| compound | symmetry | system | theory | remark | result |
|---|---|---|---|---|---|
| N on O's site in amorphous In-Ga-Zn oxide (In:Ga:Zn = 5:1:3) | - | at an O site originally bonded to Ga at 1.92 Å, Zn at 2.14 Å, In at 2.26 Å, In at 2.28 Å | HSE | a learned potential made the glass; not checked against measurements, and a related check on crystals missed; the RPA puts such levels lower in energy; one site in one model | transition level ε(+1/-1) measured down from the CBM 0.62 eV |
| aqueous conversion of [Fe(C3H4N2)(OH)(H2O)4]⁺ (octahedral, quintet, ligand bound by 1 ring N, protonated at ring N) to [Fe(C3H4N2)(OH)(H2O)3]⁺ (trigonal bipyramidal, quintet, ligand bound by 1 ring N, protonated at ring N) | - | balanced by liquid water; ligand, in any protonation state: imidazole | LC-ωPBE-D3(BJ)/SMD//B3LYP-D4 with no outer waters | not checked against measurements | change in standard Gibbs free energy at 25 °C -14.2 kJ mol⁻¹ |
| amorphous InGaZnO4 quenched at 3 K/ps | - | Zn atom (bonded to 4 O; 2.96 Å from the defect) at an O vacancy holding one H (charge +1; as H on metal; the missing O was bonded to 3 Ga; nearest metals Ga at 1.6 Å, Ga at 2.1 Å, Ga at 2.7 Å, Ga at 2.8 Å and In at 3.3 Å) | LAK on r2SCAN geometries | such values missed their lab check; a learned potential made the glass; includes a lasting rearrangement of the glass | QCC C_Q for Zn-67 14.0 MHz |
| Si(100)-(2×1) with Cl-Si-Si-Cl surface dimers (one Cl per dimer atom) | - | reaction Cl* + B2H6 → H* + B2H5Cl, 1.18 nm² cell, gas at 10 Pa | transition-state theory on rev-vdW-DF2//r2SCAN+rVV10 | this method missed its lab check on sticking probabilities | log10 of the net rate per site in s⁻¹ at 150 °C, ignoring competing reactions -17.8; log10 of the net rate per site in s⁻¹ at 250 °C, ignoring competing reactions -14.2; log10 of the net rate per site in s⁻¹ at 350 °C, ignoring competing reactions -11.7; log10 of the net rate per site in s⁻¹ at 450 °C, ignoring competing reactions -9.8 |
| P at the Σ3 (110) twist grain boundary in bcc Mo | - | one solute atom per 0.84 nm² | GGA-PBEsol | only its sign in r2SCAN was checked against measurements | ΔW_sep per solute atom (Rice-Wang), solute at the most stable site of either fracture surface, negative for embrittlement -1.68 eV |
| corundum-type gallium(III) oxide | - | iron at the gallium position, neutral, 5 unpaired electrons, 1e20 defects/cm³, averaged over directions | r2SCAN + T-matrix and Boltzmann transport | this method missed its lab check; leaves out scattering by the defect's spin or reorientation | lattice thermal conductivity (LTC) at T = 200 K 28.0 W m⁻¹ K⁻¹; lattice thermal conductivity (LTC) at T = 400 K 11.7 W m⁻¹ K⁻¹; lattice thermal conductivity (LTC) at T = 600 K 7.50 W m⁻¹ K⁻¹ |
| copper (Cu) | Fm-3m, cubic | cleavage fracture on a (111) plane decorated with Mo_Cu substitutional defects, 4.52 Mo per nm² or 1 per 4 primitive cells of the plane, neutral cell, cut between atomic planes 2.06 Å apart | r²SCAN | this method missed its lab check | change in relaxed cleavage energy per molybdenum atom (energy of segregation from the crystal to the cleaved surface, negative means embrittlement) 0.01 eV; relative change in relaxed work of separation with respect to the pure crystal 0.1 % |
| diffusion of the interstitial H along the Σ3 (111)[1-10] symmetric tilt grain boundary in CsCl-type RuAl | - | - | r²SCAN | not checked against measurements | migration energy along [1-10] 0.31 eV; migration energy along [11-2] 0.31 eV; minimum migration barrier over directions, relative to the bulk value 0.11 eV; migration barrier in the easiest direction minus the bulk's, plus the segregation energy 0.08 eV |
| holes self-trapped as a peroxide in the +2 charge state in amorphous indium gallium oxide (In:Ga atomic ratio 3:1) | - | on atoms within a few Å of an O site at the top of the valence band, originally bonded to Ga at 1.90 Å, In at 2.13 Å, In at 2.18 Å, Fermi level at the conduction band minimum, against the perfect film | r²SCAN | a learned potential made the glass; not checked against measurements, and a related check on crystals missed; one site in one model; includes a lasting rearrangement of the glass | formation energy at charge +2 2.13 eV |
| reaction NH2OH + Zr(OH)3(OZr(OH)3) → Zr(OH)3(ONH2) + Zr(OH)4 in aqueous solution | - | undissociated molecules at 1 mol/L in pure water, no explicit solvent | ωB97M-V/C-PCM//B3LYP-D4 | checked against only a few measurements | ΔG at 25 °C -21.9 kJ mol⁻¹ |
| adsorbate-free m-HfO2(-111) | - | reaction Hf* + TaF5(g) → [1 Ta in Hf's place, with 1 F adsorbed]* + HfF4(g) at a top Hf atom (originally bonded to 6 O), 1.31 nm² cell | RPBE//r2SCAN+rVV10 | not checked against measurements | conversion energy ΔE_conv -0.55 eV |
| Si/Ni(111) (single adatom) | - | - | r2SCAN+rVV10 | not checked against measurements | energy of adsorption from the free atom (negative for stable adsorption) -5.342 eV |
| gas-phase dissociative electron attachment e⁻ + WCpH → WH + Cp⁻ | - | - | PBE0-D3(BJ)//ωB97X-D3(BJ) | not checked against measurements | thermodynamic energy threshold E_thr at 0 K 2.26 eV |
| the reactant complex of the gas-phase ligand exchange Ta(CH3)3Cl2 + AlH3 → TaH(CH3)3Cl + AlH2Cl | - | singlet | PBE0-D3(BJ)//ωB97X-D3(BJ) | not checked against measurements | H − H(separated reactants) at 298 K -75.7 kJ mol⁻¹ |
| single Ru atom on free-standing graphene with a V_C monovacancy, 4% biaxial tensile strain | - | at the transition state for passing through | r2SCAN+rVV10 | - | magnitude of z relative to the sheet midplane 0.00 Å; q_Bader(Ru) 0.70 e; d_min(Ru–C) 1.80 Å; deformation energy, E_def, of the 2D sheet 0.67 eV |
| gas-phase dissociation GeH2(NH3)⁺ → GeH2⁺ (as loosely held pieces) + NH3 | - | - | ωB97M-V//ωB97X-D3(BJ) | not checked against measurements | dissociation energy at 0 K 2.27 eV |
| an adlayer of atomic N on Al-terminated Al3Ti(110) | - | 1.4 nm² cell | rev-vdW-DF2 | not checked against measurements; the surface itself rearranges; lies above a mixture of thinner and denser layers in rev-vdW-DF2 | average formation energy per adsorbate with respect to N2 gas, 6.4 adsorbates/nm² -1.41 eV; average formation energy per adsorbate with respect to N2 gas, 8.6 adsorbates/nm² -1.50 eV |
| model native oxide of Mo: a-MoO3, 4.1 OH nm⁻² | - | MoCl5 adsorbed on a full inhibitor layer of 3-hexyne (bound by hexyne + H* → C6H11*; 2.7 per nm²), 1.46 nm² cell, gas at 10 Pa | transition-state theory on r2SCAN+rVV10 | not checked against measurements; one patch of a glass that a learned potential made; with estimated vibrations | log10 θeq of the intact molecule at 400 °C, neglecting reactions -8.4 |
| an interstitial O2 molecule in amorphous In-Ga-Zn oxide (In:Ga:Zn = 1:3:2) | - | at a site beside a void where it rests at charge 0 as a triplet O2 molecule, with O bonded to no metal, and O bonded to no metal | r²SCAN | a learned potential made the glass; not checked against measurements, and a related check on crystals missed; one site in one model | effective U of the defect 0.56 eV |
| pseudomorphic Nb/ZrN(100) with a clean substrate surface | - | - | rev-vdW-DF2 | the same calculation in r2SCAN+rVV10 missed its lab check on wetting; the program warned about an electronic state | per-atom atomization energy of the first adsorbed monolayer, to free atoms and the bare substrate 6.24 eV |
| Rh(EtCp)(CO)2 adsorbed on Rh(111) | - | - | rev-vdW-DF2 | this method missed its lab check | surface binding energy of the adsorbate, Eb (negative if bound) -3.37 eV; formation energy taking Rh(s), CH4(g), H2O(g) and H2(g) as the reference states 7.86 eV |
| amorphous Si46N32C26H28 (SiCN:H, [H] = 21 at.%) | - | reaction Si-H + NH3 → Si-NH2 + H2 of one molecule with one Si-H bond, at one 1.47 Å bond picked as typical, with the attacked Si bonded to 1 H, 2 N and 1 C, and the leaving H to 1 Si | PBE0-D3(BJ) on r2SCAN+rVV10 geometries | the glass is a bond-switching model; this glass's gap and easiest reactions may be those of defects | calculated band gap at Γ of the host cell before the molecule is added 4.65 eV; calculated band gap Eg of the simulation cell (Γ point, pre-reactive complex) 4.65 eV; calculated zone-center band gap of the reacted supercell 4.64 eV |
| monoclinic zirconium dioxide | P21/c, monoclinic | silicon-carbon pair (Si_Zr–C_O), charge +2, at a 3-fold site of O, C1 symmetry | r²SCAN | - | mean C–O distance (defect C to 2 O neighbours) 1.442 Å; mean Si–O distance (defect Si to 2 O neighbours) 1.746 Å; net integrated spin magnetization 0 μB |
| wurtzite ZnO | P63mc | Li on Zn's site, net spin 1 μB at charge 0 and 0 μB at charge -1 | HSE | this level is far from its measurements | ΔQ (0/-1) 2.57 amu^½ Å; largest shift in atomic position between the relaxed 0 and -1 charge states 0.31 Å |
| L21 InZrCu2 | - | r2SCAN structure | HSE | - | vF (Fermi-surface average) 8.37 ×10⁵ m/s |
| In-Ga-Zn oxide (amorphous, 4:2:3 metal atomic ratio) | - | O atom (bonded to 1 In and 1 Ga at 1.78 to 2.05 Å), defect-free, quenched sample 4 | r²SCAN | such values missed their lab check; a learned potential made the glass | ¹⁷O quadrupole coupling C_Q (eQV_zz/h) 4.88 MHz; quadrupolar asymmetry parameter ηQ 0.56 |
| gas-phase dissociative electron attachment e⁻ + MoCl5(NHtBu) → MoCl5⁻ + NHtBu | - | - | B2GP-PLYP-D3(BJ)//ωB97X-D3(BJ) | not checked against measurements; the neutral has a lower form | thermodynamic energy threshold E_thr at 0 K -2.06 eV |
| gas-phase dissociation InMe2(NMe2) → InMe(NMe2) + CH3 | - | - | r2SCAN-D4//ωB97X-D3(BJ) | not checked against measurements | dissociation energy at 0 K 2.44 eV |
| amorphous AlOF model | - | reaction Al* + 3 F* + SiBr4(g) → Al vacancy + AlF2Br(g) + SiFBr3(g) at a top Al atom (originally bonded to 4 F and 2 O), in a rebuilt form of the surface, 1.39 nm² cell | HSE06-D3(BJ)//r2SCAN+rVV10 | r2SCAN+rVV10 missed its lab check on which materials etch; one site of one small amorphous model | overall reaction energy per removed atom 5.01 eV |
| (110)-oriented germanium with hydrogen surface termination outside the reaction site | - | band of the Ge-H stretch of GeH bonded to three Ge (2 modes per cell) at the reacting site before the step Si2H6(g) → Si2H5* + H* (at two bonded surface atoms (bare Ge and bare Ge)), 1.4 nm² cell | rev-vdW-DF2 | - | harmonic freq. (intensity-weighted avg.) 1937 cm-1 |
| amorphous In-Ga-Zn oxide (In:Ga:Zn = 10:1:1) | - | In atom (bonded to 5 O; 2.93 Å from the defect) at interstitial H (charge -1; as a hydroxyl; nearest metals In at 2.4 Å, In at 2.5 Å, In at 2.6 Å, In at 2.7 Å and In at 2.9 Å) | r²SCAN | not checked against measurements; a learned potential made the glass; the structure isn't a minimum in HSE06; it may ionize in a larger cell; metals trap two of the electrons, and in HSE06 such forms are almost never as stable as charge +1; includes a lasting rearrangement of the glass; without the cell's charged background, about 0.2 eV higher per unit of positive charge; with the core hole its sign may differ | ΔEB(In 1s, initial state) with respect to the pristine-film In average 0.31 eV; initial-state In 1s core-level binding energy shift relative to the same atom in the defect-free structure 0.17 eV |
| polar o-HfO2 with 3.12% of the cations replaced by Si | - | stress-free, one quasi-random Hf31SiO64 cell, uniform polarization reversal with the polar and spacer layers swapping roles | r²SCAN | the same calculation in r2SCAN+rVV10 missed its lab check; another path to the same state is lower; real films switch at far lower fields | forward intrinsic coercive field (maximum-slope estimate from the switching path) 14.0 MV/cm; intrinsic coercive field from the maximum slope of the switching path, backward 14.0 MV/cm |